{"formula": "AcCoO3", "sg": "R-3c", "case": "no spin", "xc": "r²SCAN+U", "bulk modulus B0 [GPa]": 194}
{"formula": "rubidium mercury fluoride (Rb3Hg4F12)", "sg": "Im-3m, #229", "xc": "DFT (r2SCAN)", "bulk modulus B0 [GPa]": 63}
{"formula": "scandium tantalum boride (ScTaB3)", "sg": "Cmcm, #63", "case": "treated as non-magnetic", "xc": "DFT (r2SCAN)", "bulk modulus B0 [GPa]": 241}
{"formula": "GdFeB4", "sg": "Cmmm", "xc": "DFT (r2SCAN)", "bulk modulus B0 [GPa]": 192}
{"formula": "Ag-Au-In compound AgAu2In2", "sg": "P-3m1, #164", "xc": "DFT (r2SCAN)", "bulk modulus B0 [GPa]": 84}
{"formula": "thallium tin triiodide (TlSnI3)", "sg": "Cmcm, #63", "xc": "r²SCAN+rVV10", "bulk modulus B0 [GPa]": 23}
{"formula": "B2 LuMg", "sg": "Pm-3m", "xc": "DFT (r2SCAN)", "bulk modulus B0 [GPa]": 48}
{"formula": "EuZnSn", "sg": "Imm2", "xc": "r²SCAN+rVV10", "bulk modulus B0 [GPa]": 51}
{"formula": "Lu-Y-Ag-Au compound Lu3Y2AgAu4", "sg": "R-3m, #166", "xc": "DFT (r2SCAN)", "bulk modulus B0 [GPa]": 96}
{"formula": "TaAu2", "sg": "Immm", "xc": "DFT (r2SCAN)", "bulk modulus B0 [GPa]": 208}
{"formula": "thorium digermanide (ThGe2)", "sg": "Cmmm, #65", "xc": "DFT (r2SCAN)", "bulk modulus B0 [GPa]": 95}
{"formula": "W-Fe compound WFe2", "sg": "P6_3/mmc, #194", "xc": "DFT (r2SCAN)", "bulk modulus B0 [GPa]": 229}
{"formula": "scandium tungsten boride (ScW3B4)", "sg": "Pmm2, #25", "xc": "DFT (r2SCAN)", "bulk modulus B0 [GPa]": 276}
{"formula": "Ir-Cu-Au-Be compound IrCuAu2Be2", "sg": "P4/mmm, #123", "xc": "DFT (r2SCAN)", "bulk modulus B0 [GPa]": 175}
{"formula": "rubidium barium uranium oxide (Rb4BaU3O12)", "sg": "R-3m, #166", "xc": "r²SCAN+rVV10", "bulk modulus B0 [GPa]": 91}
{"formula": "Hf-Pt compound Hf3Pt", "sg": "Pm-3n, #223", "xc": "DFT-PBE", "bulk modulus B0 [GPa]": 143}
{"formula": "hcp rhenium", "xc": "DFT (r2SCAN)", "bulk modulus B0 [GPa]": 388, "experiment": "bulk modulus = 370 GPa"}
{"formula": "scheelite-type SrZnF4", "xc": "r²SCAN+rVV10", "bulk modulus B0 [GPa]": 68}
{"formula": "Mg2InO2(BO3)", "sg": "Pm", "xc": "DFT (r2SCAN)", "bulk modulus B0 [GPa]": 149}
{"formula": "holmium platinum germanide (HoPt2Ge2)", "sg": "P4/nmm, #129", "xc": "DFT-PBE", "bulk modulus B0 [GPa]": 119}
{"formula": "Mo-Zn-Al compound Mo3Zn5Al4", "sg": "I4/mmm, #139", "xc": "DFT (r2SCAN)", "bulk modulus B0 [GPa]": 152}
{"formula": "Ac2FeAlO6", "sg": "Fm-3m", "xc": "r²SCAN+U", "bulk modulus B0 [GPa]": 193}
{"formula": "cobalt tin antimonide (CoSnSb)", "sg": "Pmn2_1, #31", "xc": "DFT (r2SCAN)", "bulk modulus B0 [GPa]": 94}
{"formula": "Li2HgSiO4", "sg": "I-42m, #121", "xc": "DFT (r2SCAN)", "bulk modulus B0 [GPa]": 89}
{"formula": "lanthanum palladium antimonide (LaPdSb)", "sg": "F-43m, #216", "xc": "r²SCAN+rVV10", "bulk modulus B0 [GPa]": 86}
{"formula": "Tc3Os", "sg": "P63/mmc", "xc": "DFT (r2SCAN)", "bulk modulus B0 [GPa]": 350}
{"formula": "Sr2P2S6", "sg": "P21/c", "xc": "DFT (r2SCAN)", "bulk modulus B0 [GPa]": 32}
{"formula": "manganese zinc antimonide (MnZnSb)", "sg": "P2_1/m, #11", "xc": "r²SCAN+rVV10", "bulk modulus B0 [GPa]": 62}
{"formula": "SbO2F", "sg": "I4/m, #87", "xc": "r²SCAN+rVV10", "bulk modulus B0 [GPa]": 35}
{"formula": "Zr-Cd compound ZrCd3", "sg": "Pm-3m, #221", "xc": "DFT (r2SCAN)", "bulk modulus B0 [GPa]": 86}
{"formula": "CrCoB2", "sg": "Pnma", "xc": "DFT-PBE", "bulk modulus B0 [GPa]": 244}
{"formula": "actinium platinum antimonide (AcPtSb)", "sg": "P6_3/mmc, #194", "xc": "r²SCAN+rVV10", "bulk modulus B0 [GPa]": 94}